We ran DD-r²SCAN on In on Hf's site in monoclinic HfO2 [P21/c] (net spin 1 μB at charge 0 and 0 μB at charge -1) (remark: the same atoms are lower as another defect; such barriers missed their lab check, and real ones can be far lower) and found that its classical electron capture barrier at charge 0 from the configuration coordinate diagram is 2.30 eV. We ran DFT (r2SCAN) on interstitial Ir in β-Si3N4 [P63/m] (net spin 1 μB at charge -2 and 0 μB at charge -3, in a metastable form at charge -2) (remark: one charge is never the lowest (negative U); the carrier changes its orbital on the way; such barriers missed their lab check, and real ones can be far lower) and found that its classical electron capture barrier at charge -2 from the configuration coordinate diagram is 0.07 eV, its nonradiative electron capture barrier in the Marcus approximation, charge state -2 before capture is 0.11 eV and its non-radiative hole-capture barrier by Marcus theory, starting from charge state -3 is 1.02 eV. We ran DD-r²SCAN on Au on Si's site in α-quartz SiO2 [P3221] (net spin 1 μB at charge -2 and 0 μB at charge -3, in a metastable form at charge -2) (remark: an unsure charge correction; one vibration describes it poorly; such barriers missed their lab check, and real ones can be far lower) and found that its classical electron capture barrier at charge -2 from the configuration coordinate diagram is 0.11 eV and its nonradiative electron capture barrier in the Marcus approximation, charge state -2 before capture is 0.04 eV. We ran DFT (r2SCAN) on Ga_N in GaN (total magnetization (μB): 1 for q = -1, 0 for q = -2) (remark: the carrier changes its orbital on the way; one charge would lose its carrier to a band; such barriers missed their lab check, and real ones can be far lower) and found that its classical electron capture barrier at charge -1 from the configuration coordinate diagram is 0.28 eV, its nonradiative electron capture barrier in the Marcus approximation, charge state -1 before capture is 0.28 eV and its non-radiative hole-capture barrier by Marcus theory, starting from charge state -2 is 2.36 eV.